First-principles data

We ran DFT-PBEsol on neutral Kr in an interstitial position in ordered TiTaGe0.5Si0.5 (P4mm, No. 99) (24-atom cell, from the pure elements) and found that its formation energy E_f is 11.8 eV.
When a neutral Mo-on-Nb antisite defect (site 2 of 2) in tantalum niobium molybdenum sulfide TaNb2MoS8 (Pmm2, No. 25) (24-atom cell, from the pure elements) is calculated with r2SCAN+SOC (remark: doubtful: it includes the strain energy of another functional's geometry), the formation energy E_f is 0.7 eV.
When a neutral Mo-on-S antisite defect (site 3 of 6) in TaMoS3Se (P3m1, No. 156) (36-atom cell, from the pure elements) is calculated with r2SCAN-L (remark: doubtful: it includes the strain energy of another functional's geometry), the formation energy E_f is 4.0 eV.
When a neutral Y monovacancy (next to 5 Bi and 1 Se) in yttrium bismuth selenide Y5Bi4Se (I4/m, No. 87) (30-atom cell, from the pure elements) is calculated with WC (remark: doubtful: it includes the strain energy of another functional's geometry), the formation energy E_f is 3.0 eV.
We ran MACE-MPA-0 (machine-learned potential) on a neutral Ca-on-Pu antisite defect in calcium plutonium oxide CaPuO4 (R-3m, No. 166) (24-atom cell, from the pure elements) and found that its formation energy E_f is 5.3 eV.
We ran SevenNet-0 (machine-learned potential) on a neutral native S interstitial in NbSnS2Se2 (P-3m1, No. 164) (24-atom cell, from the pure elements) (remark: doubtful: it includes the strain energy of another functional's geometry) and found that its formation energy E_f is 1.0 eV.
When a neutral B interstitial in RhZn15 (P312) (48-atom cell, Rh-rich) is calculated with hybrid DFT (HSE06) (remark: doubtful: it includes the strain energy of another functional's geometry), the formation energy E_f is 2.5 eV.
When a neutral Zn monovacancy in intermetallic MnNi2Zn (Fm-3m, No. 225) (32-atom cell, from the pure elements) is calculated with DFT-PBEsol, the formation energy E_f is 2.2 eV.
We ran PET-OMat-S (machine-learned potential) on a neutral S vacancy in Pb2SSe (P4/mmm) (32-atom cell, from the pure elements) and found that its formation energy E_f is 2.1 eV.
When a neutral Nb-on-Rh antisite defect in intermetallic ScNbRuRh (F-43m, No. 216) (32-atom cell, from the pure elements) is calculated with DFT (r2SCAN), the formation energy E_f is 0.8 eV.
When a neutral Al-on-As antisite defect (site 1 of 3) in Al7P2As3Sb2 (R3m, No. 160) (56-atom cell, from the pure elements) is calculated with DFT (r2SCAN) (remark: doubtful), the formation energy E_f is 3.8 eV.
When a neutral Ga-on-Sc antisite defect in intermetallic Y2ScGa6 (P-31m, No. 162) (54-atom cell, from the pure elements) is calculated with DFT (r2SCAN) (remark: doubtful: it includes the strain energy of another functional's geometry), the formation energy E_f is 3.0 eV.
When a neutral native Ge interstitial in GeSi2 (P63/mmc, No. 194) (36-atom cell, Si-rich) is calculated with GAM (remark: doubtful: it includes the strain energy of another functional's geometry), the formation energy E_f is 2.7 eV.
When a neutral native N interstitial in tungsten molybdenum nitride W2MoN3 (P-6m2, No. 187) (24-atom cell, from the pure elements) is calculated with PET-MAD-S 1.6 (machine-learned potential), the formation energy E_f is 2.4 eV.
When a neutral P-on-Al antisite (next to 2 As and 2 P) in Al4PAs2Sb (Amm2) (32-atom cell, from the pure elements) is calculated with vdW-DF2 (remark: doubtful: it includes the strain energy of another functional's geometry), the formation energy E_f is 3.2 eV.
When a neutral Pt monovacancy in intermetallic MoPtNi2 (I4/mmm, No. 139) (32-atom cell, from the pure elements) is calculated with MACE-MPA-0 (machine-learned potential), the formation energy E_f is 2.4 eV.
We ran hybrid DFT (HSE06) on a neutral Te vacancy (next to 3 Pb and 3 Sn) in Pb4SnSTe4 (C2/m) (30-atom cell, from the pure elements) (remark: doubtful: it includes the strain energy of another functional's geometry) and found that its formation energy E_f is 2.2 eV.
We ran DFT-PBEsol on a neutral Cr vacancy in CrFe2GaC (P4/mmm) (30-atom cell, from the pure elements) and found that its formation energy E_f is 1.2 eV.
We ran PET-OMat-S (machine-learned potential) on a neutral Au-on-Bi antisite defect in intermetallic K5AuBi2 (R-3m, No. 166) (32-atom cell, from the pure elements) and found that its formation energy E_f is 1.3 eV.
We ran vdW-DF on a neutral Se monovacancy (site 4 of 4) in Hf2TaS2Se4 (P3m1, No. 156) (36-atom cell, from the pure elements) (remark: doubtful: it includes the strain energy of another functional's geometry) and found that its formation energy E_f is 2.0 eV.
When a neutral V-on-Nb antisite in NbVGe2Sb2 (P4mm) (24-atom cell, from the pure elements) is calculated with DFT (r2SCAN), the formation energy E_f is 0.7 eV.
We ran OFR2 on a neutral Bi monovacancy in intermetallic Sc6PtBi2 (P31m, No. 157) (27-atom cell, from the pure elements) (remark: doubtful: it includes the strain energy of another functional's geometry) and found that its formation energy E_f is 3.4 eV.
We ran hybrid DFT (HSE06) on neutral H in an interstitial position in ordered Hf0.8Zr0.2C (I4/mmm, No. 139) (50-atom cell, from the pure elements) (remark: doubtful: it includes the strain energy of another functional's geometry) and found that its formation energy E_f is 0.6 eV.
When a neutral Hf vacancy (15-fold site) in Hf10PtSb5 (C2) (32-atom cell, from the pure elements) is calculated with r2SCAN+SOC (remark: doubtful: it includes the strain energy of another functional's geometry), the formation energy E_f is 1.9 eV.